Simulation summary

| formula | symmetry | method | atomic volume [Å3/atom] |
|---|---|---|---|
| K₂PdBr₃Cl | Amm2, #38 | HSE06 | 34.0 |